Computed values

Compound	Space group	System	Theory	Density of states within about 0.4 eV of the Fermi level [states/eV per atom]
NiSbTe4	P2/m	neutral Sb-on-Ni antisite defect (SbNi), 24 atoms/cell	PBE	0.566
HfAl2	Fd-3m	Au substituting for Al, 6.25% Au	r2SCAN	0.346